Simulation summary

Mo15Ta (Pm-3m) was studied in GGA-PBEsol, where its lowest optical phonon at the zone centre (negative if imaginary) equals 132.5 cm⁻¹. Within MACE-MPA-0+D3(BJ) (machine-learned potential), Ca3SiN3 (R-3) is found to have a lowest optical phonon at the zone centre (negative if imaginary) of 154.2 cm⁻¹. Ni8Ir (I4/mmm) was studied in SevenNet-l3i5 (machine-learned potential), where its lowest optical phonon at the zone centre (negative if imaginary) equals 126.0 cm⁻¹. AlBiPAs (Cm) was studied in MACE-MPA-0 (machine-learned potential), where its lowest optical phonon at the zone centre (negative if imaginary) equals 27.46 cm⁻¹. Within SG4, LaCaN (P4/nmm) is found to have a lowest optical phonon at the zone centre (negative if imaginary) of 49.47 cm⁻¹. C52H32N6 (P-1) was studied in SevenNet-0+D3(BJ) (machine-learned potential), where its lowest optical phonon at the zone centre (negative if imaginary) equals 38.04 cm⁻¹. ordered CdSe0.5Te0.5 (P-4m2) was studied in Stillinger-Weber (force field), where its lowest optical phonon at the zone centre (negative if imaginary) equals 88.54 cm⁻¹. Within PET-OMat-S (machine-learned potential), Cd7SSe5Te (R3m) is found to have a lowest optical phonon at the zone centre (negative if imaginary) of -39.35 cm⁻¹. SnCd6Ag (P4/mmm) was studied in PET-MAD-S 1.6 (machine-learned potential), where its lowest optical phonon at the zone centre (negative if imaginary) equals 20.15 cm⁻¹. In2Ga2As3Sb (P3m1) was studied in HSE06 hybrid DFT, where its lowest optical phonon at the zone centre (negative if imaginary) equals 38.91 cm⁻¹. BiNa3As6Se12 (P-3) was studied in PET-OMat-S (machine-learned potential), where its lowest optical phonon at the zone centre (negative if imaginary) equals 11.80 cm⁻¹. MoSrTeO6 (P312) was studied in SevenNet-0 (machine-learned potential), where its lowest optical phonon at the zone centre (negative if imaginary) equals -69.40 cm⁻¹. A sheet of ZrSiTe (+1% uniaxial strain along a shortest lattice vector) was studied in CHGNet 0.3.0 (machine-learned potential), where its lowest optical phonon at the zone centre (negative if imaginary) equals 33.42 cm⁻¹. Within MACE-MPA-0 (machine-learned potential), CoZrHfSi2 (I-4m2) is found to have a lowest optical phonon at the zone centre (negative if imaginary) of 92.16 cm⁻¹. Within PET-OMat-S (machine-learned potential), TiV3W8 (P-4m2) is found to have a lowest optical phonon at the zone centre (negative if imaginary) of 85.76 cm⁻¹. Al3Ir7 (C2/m) was studied in MACE-MPA-0 (machine-learned potential), where its lowest optical phonon at the zone centre (negative if imaginary) equals 69.42 cm⁻¹. Within GGA-PBEsol, Pd2TiO6 (P-31m) is found to have a lowest optical phonon at the zone centre (negative if imaginary) of 197.0 cm⁻¹. Within PET-MAD-S 1.6 (machine-learned potential), Ag2Ba3Sb4 (C2/m) is found to have a lowest optical phonon at the zone centre (negative if imaginary) of 41.80 cm⁻¹. Nb2W9 (C2/m) was studied in PET-OMAD-S (machine-learned potential), where its lowest optical phonon at the zone centre (negative if imaginary) equals 108.7 cm⁻¹. Within MACE-MPA-0 (machine-learned potential), Ta4Os2NiPdSn4 (I-4) is found to have a lowest optical phonon at the zone centre (negative if imaginary) of 76.63 cm⁻¹. Within PET-MAD-S 1.6 (machine-learned potential), InCuAl2O4 (P-6m2) is found to have a lowest optical phonon at the zone centre (negative if imaginary) of 64.30 cm⁻¹. Within GGA-PBEsol, Zr3V3Ir2 (Pmm2) is found to have a lowest optical phonon at the zone centre (negative if imaginary) of 102.0 cm⁻¹. C22H25Br2NO2S2Ge (P-1) was studied in rVV10, where its lowest optical phonon at the zone centre (negative if imaginary) equals 24.04 cm⁻¹. AlZn2PN4 (I-4) was studied in GGA-PBEsol, where its lowest optical phonon at the zone centre (negative if imaginary) equals 175.3 cm⁻¹, its mean electronic relative permittivity equals 5.206, its long-wavelength refractive index (mean over directions) equals 2.282 and its birefringence (extraordinary less ordinary index) equals -0.039. Within PET-OMat-S (machine-learned potential), Co5V4Nb (P4/mmm) is found to have a lowest optical phonon at the zone centre (negative if imaginary) of 63.84 cm⁻¹. AlCu2Ag (Pm) was studied in PET-OMAD-S (machine-learned potential), where its lowest optical phonon at the zone centre (negative if imaginary) equals 48.81 cm⁻¹. Within r2SCAN meta-GGA, NaKCsSb (P-3m1) is found to have a lowest optical phonon at the zone centre (negative if imaginary) of 33.76 cm⁻¹. Within PET-MAD-S 1.6 (machine-learned potential), Sn3Ti3Ta2Zr (Amm2) is found to have a lowest optical phonon at the zone centre (negative if imaginary) of 79.47 cm⁻¹. Within MACE-MPA-0 (machine-learned potential), VLa4P2Se (P2/m) (remark: not the ground state) is found to have a lowest optical phonon at the zone centre (negative if imaginary) of 17.40 cm⁻¹. Within PET-OMAD-S (machine-learned potential), Ti4Mg2CN (P-3m1) is found to have a lowest optical phonon at the zone centre (negative if imaginary) of 53.37 cm⁻¹. Ba2Y2Ge2O (I4/mmm) was studied in MACE-MPA-0+D3(BJ) (machine-learned potential), where its lowest optical phonon at the zone centre (negative if imaginary) equals 67.49 cm⁻¹. Within PET-OMat-S (machine-learned potential), Fe2Pt3Ni2 (Cm) is found to have a lowest optical phonon at the zone centre (negative if imaginary) of 74.59 cm⁻¹.